Within HSE06-D3(BJ)//r2SCAN+rVV10, the etch step (*O)2SiF(OH) + HF(g) + HF(g) → (*O)2SiF2 + HF(g) + H2O(g) (HF replacing OH, with a second HF as the proton's relay) on a-SiO2 surface, OH coverage 4.1 nm⁻² (initial bond lengths at one Si site: Si–F 1.59 Å, Si–O 1.59, 1.61, 1.63 Å, cell area 1.45 nm²) (remark: not checked against measurements; one patch of a glass that a learned potential made; one site of one small amorphous model; the reference surface relaxed to a lower form; the surface is metastable, as it has a lower form) is found to have a co-adsorption energy of both molecules before reaction (negative if bound) of -0.95 eV, an energy change of reaction, separated reactants to products after desorption of -0.14 eV, a reaction energy to the adsorbed products, referenced to the separated reactants, excluding desorption of -1.04 eV and a desorption energy (E_des) of both product molecules of 0.90 eV.

Oxygen substituting for phosphorus in c-boron phosphide (charge-neutral paramagnetic centers with 1 unpaired electron, N_def = 1×10^20 cm^-3) was studied in r2SCAN + T-matrix and Boltzmann transport (remark: this method missed its lab check; leaves out scattering by the defect's spin or reorientation), where its average phonon-defect relaxation rate 1/τ at 1.5 THz, mass mismatch only equals 0.0079 ns⁻¹, its average phonon-defect relaxation rate 1/τ at 2 THz, mass mismatch only equals 0.025 ns⁻¹, its average phonon-defect relaxation rate 1/τ at 3 THz, mass mismatch only equals 0.13 ns⁻¹, its average phonon-defect relaxation rate 1/τ at 4 THz, mass mismatch only equals 0.42 ns⁻¹, its average phonon-defect relaxation rate 1/τ at 6 THz, mass mismatch only equals 2.5 ns⁻¹ and its average phonon-defect relaxation rate 1/τ at 8 THz, mass mismatch only equals 12 ns⁻¹.

The reaction Ta-O + NH3 → Ta-NH2 + H-O of one molecule with one Ta-O bond in Ta2O5 in the amorphous state (breaking one 2.04 Å bond, chosen for its low saddle-point energy, between an attacked Ta with 6 O ligands and a leaving O linking 2 Ta at an angle of 159°) was studied in r2SCAN on r2SCAN+rVV10 geometries (remark: barely checked against measurements; a learned potential made the glass; other bonds change too; probably about 0.2 eV too low, to judge by coupled cluster on molecules; the search is unsure in glasses with a metal; the attacked bond doesn't fully break; includes a lasting rearrangement of the glass; a higher saddle may lie on the way), where its energy of the transition state with respect to the separated reactants (free molecule and glass) equals 0.27 eV.

Within ωB97M-V//r2SCAN+rVV10, the reaction Ni* + PF3(g) → Ni(PF3)* at a top Ni atom (originally bonded to 5 Cl) on (10-14)-oriented NiCl2 surface (1.44 nm² slab cell) (remark: not checked against measurements) is found to have a reaction energy ΔE for taking up the ligand of -0.57 eV.

A Si atom (bonded to 4 Si at 2.31 to 2.47 Å; 0.0 Å from the defect's centre; 0.5 Å into the Si from the Si/SiO2 interface at the channel's upper face) at a Si dangling bond (backed by three Si) (charge -1; 0.5 Å into the Si from the Si/SiO2 interface at the channel's upper face) in a stack of HfO2/SiO2:N/Si(001) was studied in HSE06 ΔSCF (remark: atoms' shifts narrowly missed their lab check; one small model of the interface; the frozen core made Si's shifts 12% too large in test molecules), where its Si 2p core-level binding-energy shift ΔEB from the average peak position inside the pristine silicon equals -0.95 eV.

Within transition-state theory on rev-vdW-DF2//r2SCAN+rVV10, CF3COOH adsorbed on bare Cu(111) slab (at a gas pressure of 10 Pa, in a 0.88 nm² simulation cell) (remark: this method missed its lab check on desorption) is found to have a log10 θ_mol,eq (fractional, non-reactive) at 250 °C of -9.4.

the aqueous conversion of [Hf(C2H5O2)(OH)3(H2O)] (distorted octahedral, singlet, ligand bound by 1 alcohol O and 1 alcohol OH, protonated at coordinated alcohol O) to [Hf(C2H5O2)(OH)3(H2O)2] (octahedral, singlet, ligand bound by 1 alcohol O, protonated at alcohol O) (balanced by liquid water; ligand, in any protonation state: ethylene glycol) was studied in LC-ωPBE-D3(BJ)/SMD//B3LYP-D4 with no outer waters (remark: not checked against measurements), where its standard Gibbs energy change (ΔG°, 25 °C) equals 11.6 kJ mol⁻¹.

Within DFT (r2SCAN), an O atom (bonded to 3 In; 2.57 Å from the defect) at an O vacancy (charge 0; the missing O was bonded to 4 In; nearest metals In at 1.7 Å, In at 2.2 Å, In at 2.3 Å, In at 2.6 Å and Zn at 3.1 Å) in amorphous In-Zn oxide (In:Zn = 1:1) (remark: not checked against measurements; a learned potential made the glass; includes a lasting rearrangement of the glass; with the core hole its sign may differ) is found to have an initial-state O 1s binding energy relative to the average for oxygen in the defect-free film of -0.31 eV and an initial-state oxygen 1s core-electron binding energy minus that of the same atom without the defect of -0.07 eV.

Within DD-r2SCAN, Ta on Si's site in diamond cubic Si (space group Fd-3m) (net spin 1 μB at charge 0 and 2 μB at charge -1) (remark: such values missed their lab check) is found to have a vertical photoluminescence energy for electron capture at charge 0 of 0.39 eV, a vertical photoionization energy for electron emission from charge state -1 of 0.46 eV, a vertical PL energy, valence band hole captured by the defect at q = -1 of 0.69 eV and a vertical absorption energy for exciting a valence band electron to the defect at charge 0 of 0.76 eV.

Within harmonic transition-state theory on rev-vdW-DF2, the elementary step Rh(acac)(CO)* → Rh(CO)* + acac* over Rh(211) (acac: acetylacetonate) (remark: this method missed its lab check on barriers) is found to have a log10 of the forward rate coefficient in s⁻¹ at 200 °C of 8.1, a log10 of the forward rate coefficient in s⁻¹ at 300 °C of 8.8, a log10 of the forward rate coefficient in s⁻¹ at 400 °C of 9.3 and a 300 °C reverse rate constant per site at unit coverages, log10(k/s⁻¹) of 8.1.

Within r2SCAN+rVV10, one NO molecule in hydrogenated amorphous silicon-carbon alloy (a-SiC:H) with 42 at.% H (model composition Si40C44H60) (one cell's bottleneck, 9 Si/9 C ring, center 1.84 Å from nearest undisplaced glass atom, min. contact N–H 1.84 Å) (remark: the glass is a bond-switching model; the search can miss sites where the gas takes an electron or reacts; for the intact gas, which may also react with the glass) is found to have a hop distance over the barrier of 1.6 Å, a largest net host-atom displacement for the hop across the barrier of 1.6 Å, a single-jump Ea from the less stable side (coarser settings) of 1.03 eV and an ETS − E(deeper site) for that single hop at coarser settings of 1.41 eV.

a neutral Cd atom interacting with a neutral Sb atom in vacuum (minimum-energy electronic state among those found) was studied in scalar-relativistic r2SCAN, where its HOMO eigenvalue at an interatomic distance of 0.8 Å equals -1.51 eV, its HOMO eigenvalue at an interatomic distance of 0.9 Å equals -1.40 eV, its HOMO eigenvalue at an interatomic distance of 1 Å equals -4.50 eV, its HOMO eigenvalue at an interatomic distance of 1.1 Å equals -6.48 eV, its HOMO eigenvalue at an interatomic distance of 1.2 Å equals -6.00 eV and its HOMO eigenvalue at an interatomic distance of 1.3 Å equals -5.83 eV.

Within RPBE//r2SCAN+rVV10, Pt(111) slab, initially bare, with O surface coverage of 5.0 atoms per square nanometre (0.80 nm² slab cell) (remark: r2SCAN+rVV10 missed its lab check on level shifts; r2SCAN+rVV10's magnetism here may be an artefact) is found to have a work function of 5.69 eV and a work function change relative to the unmodified surface of 0.19 eV.

the reaction CH3N* → CH3* + N* on N/Ti-terminated TiN(100) was studied in rev-vdW-DF2 (remark: not checked against measurements), where its reaction energy at infinite separation of the adsorbed species equals 1.16 eV.

An O atom (bonded to 2 In and 1 Ga at 1.83 to 2.20 Å) in amorphous oxide with a metal composition of In:Ga:Zn = 5:1:3 (pristine structure from quench run 1) was studied in r2SCAN with semicore states (remark: such values missed their lab check; a learned potential made the glass), where its oxygen-17 quadrupolar coupling C_Q equals 4.49 MHz.

Rh5 cluster adsorbed on monolayer MoTe2 (lowest-energy geometry found, no chemical reaction with the support) was studied in r2SCAN+rVV10 (remark: this method missed its lab check), where its binding energy per atom relative to isolated adatoms (positive = bound) equals 0.69 eV, its dissociation energy for loss of one atom as an isolated adatom equals 0.90 eV, its energy per metal atom referenced to the bulk phase of the metal equals 2.04 eV and its per-atom atomization energy of the supported cluster, to free atoms and the bare surface equals 3.75 eV.

Within r2SCAN-D4/SMD//B3LYP-D4, the aqueous cleavage of the Hf-O bond of Hf(OH)3-OAl(OH)2(H2O) (a cluster model of doped or mixed HfO2) by HCl (3 extra explicit H2O, [preassociated etchant] = 1 M, via initial coordination of the entering group to the metal) (remark: this method missed its lab check; includes the metal's uptake of water; the metal may hold too few waters; forms with a further bridge, which can be much lower, were left out) is found to have a free energy of the pre-reaction complex with respect to the isolated reactants at 25 °C of -94.3 kJ mol⁻¹, a ΔG_TS1 relative to the sum of the isolated reactants (Hf–Cl bond making, T = 25 °C) of -60.8 kJ mol⁻¹, an intermediate free energy referenced to the free reactants (bond not yet broken, entering group other than water bonded to the metal, 25 °C) of -100.3 kJ mol⁻¹, a ΔG‡(TS2) with respect to the separated reactants for Hf–O bond scission at 25 °C of -46.4 kJ mol⁻¹ and a Gibbs free energy of the product complex relative to the separated reactants at 25 °C of -92.9 kJ mol⁻¹.

Interstitial tungsten in alpha-quartz germania (space group P3_121) was studied in DD-RSH-CAM (remark: a lower state may be missing; the guest may have taken a host atom's site; this method missed its lab check on levels), where its ZPL position for hole capture by a center of charge +2 equals 4.83 eV, its structural relaxation energy after a defect of charge +2 captures a hole equals 3.31 eV, its emission maximum assuming radiative hole capture by a center of charge +2 equals 1.52 eV and its full width at half maximum of the emission band at 300 K for hole capture at charge +2 equals 1.05 eV.

CsCl-type RhHf (cell and coordinates from the r²SCAN meta-GGA) was studied in r2SCAN with spin–orbit coupling + Boltzmann transport with a constant relaxation time (remark: the same calculation in r2SCAN missed its lab check on Hall coefficients for a constant mean free path; the lattice has imaginary phonons at 295 K in one or more functionals), where its ordinary Hall coefficient R0 in the weak-field limit at 295 K (negative for electron-like carriers) equals -0.522 ×10⁻¹⁰ m³/C.

Within DFT (r2SCAN), a Ga atom (neighbours O at 1.84, 1.86 and 1.94 Å; H at 1.58 Å; nearest metal Zn at 2.85 Å; 1.58 Å from the defect) at an O vacancy holding two H (charge 0; as two H on metals; the missing O was bonded to 1 In, 1 Ga and 1 Zn; nearest metals Zn at 1.5 Å, Ga at 2.0 Å, In at 2.2 Å, Ga at 2.8 Å and Zn at 3.7 Å) in amorphous oxide with a metal composition of In:Ga:Zn = 2:1:1 (remark: such values missed their lab check; a learned potential made the glass; the sign means little, as η is near 1) is found to have a C_Q (e²qQ/h) of ⁷¹Ga of -20.7 MHz and a quadrupolar asymmetry parameter ηQ of 0.93.

Within ωB97M-V//ωB97X-D3(BJ), the gas-phase unimolecular decomposition of the ZrOBr cation to ZrBr + O⁺ (remark: not checked against measurements; a ground state's spin is unsure) is found to have a ΔE_diss(0 K) of 14.47 eV.

Within DFT (r2SCAN), fluorine substituting for oxygen in bixbyite yttria (minimum-energy configuration at every charge state) (remark: not checked against measurements) is found to have a charge-state -1 relaxation volume, Fermi level pinned to the valence band edge of 6.0 Å^3, a relaxation volume (charge state -1, electron reservoir at the CBM) of 1.7 Å^3, a lower bound over defect orientations of the formation energy change per unit tensile biaxial strain in the (001) plane, charge -1, Fermi level at VBM of -69 meV/%, a maximum dE_f/dε over defect orientations for biaxial tensile strain in the (001) plane, q = -1, EF at the VBM of -46 meV/%, a minimum ∂E_form/∂ε over orientations, uniaxial tension along [110] with lateral relaxation, charge state -1, Fermi level at Ev of -28 meV/% and a max. dE_f/dε over orientations (uniaxial stress ∥ [110], tensile ε > 0, q = -1, EF = E_VBM) of -14 meV/%.

the reaction CH2NH2* → CH2* + NH2* on Si-terminated TaSi2(10-12) was studied in harmonic transition-state theory on rev-vdW-DF2 (remark: this method missed its lab check on barriers; the surface itself rearranges), where its 300 °C reverse rate constant per site at unit coverages, log10(k/s⁻¹) equals -4.6.

An O atom (bonded to 1 In and 2 Zn; to 2 In and 2 Zn without the defect; 2.57 Å from the defect) at an O vacancy (charge 0; the missing O was bonded to 3 In and 1 Zn; nearest metals Zn at 1.5 Å, In at 2.0 Å, In at 2.4 Å, In at 2.7 Å and In at 3.4 Å) in amorphous In-Ga-Zn oxide (In:Ga:Zn = 3:1:2) was studied in DFT (r2SCAN) (remark: not checked against measurements; a learned potential made the glass; includes a lasting rearrangement of the glass; with the core hole its sign may differ), where its initial-state O 1s binding energy relative to the average for oxygen in the defect-free film equals -0.10 eV and its initial-state oxygen 1s core-electron binding energy minus that of the same atom without the defect equals -0.19 eV.

A Ta atom (bonded to 5 N at 2.06 to 2.51 Å and 1 O at 2.13 Å; in the electrode's outer plane) in a stack of m-phase HfO2(001) contacted on both sides by TaN(001) was studied in r2SCAN ΔSCF (remark: atoms' shifts narrowly missed their lab check; one small model of the interface; the stack has a lower, rebuilt form), where its ΔBE (Ta 4f, Fermi-referenced solid minus vacuum-referenced TaF5 gas) equals -11.33 eV and its Ta 4f core-level shift relative to the mean binding energy inside the electrode equals 0.62 eV.

the gas-phase reaction MoI3 → MoI2 + I was studied in ωB97M-V//PBE0-D3(BJ) in PySCF, where its bond strength as the dissociation enthalpy at T = 298 K equals 226.5 kJ mol⁻¹.

Within DFT (LDA), monoclinic ZrO2, space group P21/c, doped with zinc (6.25% of cation sites) and containing 3.12% compensating oxygen vacancies (zero external stress, random alloy modelled by one Zr30Zn2O62 SQS) is found to have a mean static relative permittivity at constant strain of 19.0, an ε_min^S (static, smallest principal value) of 16.0, a middle principal static relative permittivity at fixed strain of 19.8 and a largest principal static dielectric constant at fixed strain of 21.0.

Within r2SCAN+rVV10, monoclinic Hf0.5Zr0.5O2, space group P21/c, doped with yttrium (6.25% of cation sites) and containing 1.56% compensating oxygen vacancies (on a (001) polar-phase template at -1% epitaxial strain, in its own energetically favored orientation, one Hf15Zr15Y2O63 quasirandom configuration) is found to have an average volume per cation of 34.44 Å^3 and an in-plane film stress, averaged over the two in-plane directions (tensile > 0) of -5.5 GPa.

Within HSE06 on r2SCAN geometries, an In atom (bonded to 6 O; 3.54 Å from the defect) at interstitial H (charge -1; as H on metal; nearest metals Ga at 1.7 Å, Zn at 1.8 Å, Zn at 2.6 Å, In at 3.0 Å and Ga at 3.1 Å) in amorphous InGaZnO4 (cooled at 270 K/ps) (remark: such values missed their lab check, which had only other elements; a learned potential made the glass; usually not the lowest form at this charge) is found to have a ¹¹⁵In quadrupolar coupling constant C_Q of -242 MHz.

Within PBEsol on r2SCAN geometries, substitutional tin on an tantalum site in a-Ru37Ta37N26 (unweighted average over sites) (remark: not checked against measurements; a learned potential made the glass; only 1 site gave a value; sites were chosen for an easy hop of the host's atom) is found to have a vacancy-mediated migration barrier into an adjacent Ta vacancy of 0.70 eV.

The reaction Si-H* + WF6 → Si-WF5* + HF (ligand exchange on a hydrogen-ended surface) on Si0.5Ge0.5(100)-(2×1), with one H on each dimer atom (1.22 nm² cell) was studied in HSE06-D3(BJ)//r2SCAN+rVV10 with a ωB97M-V cluster correction (remark: not checked against measurements; a higher saddle may lie on the way; one random arrangement of the alloy), where its barrier height referenced to the adsorbed state equals 2.00 eV, its ETS relative to separated reactants equals 1.61 eV, its Ea,rev (from adsorbed products) equals 0.97 eV and its maximum uphill energy along the full pathway through desorption, from any state to any later one equals 2.00 eV.

Within PW6B95-D3(BJ)//ωB97X-D3(BJ), the reactant complex of the gas-phase abstraction Ru(cymene)(chd) + H → Ru(cyclo[C(CH(CH3)2)CHCHC(CH2)CHCH])(chd) + H2 (doublet; chd: 1,3-cyclohexadiene, cymene: p-cymene) (remark: not checked against measurements) is found to have an enthalpy minus the summed enthalpies of the isolated reactants, all at 298 K of -1.1 kJ mol⁻¹.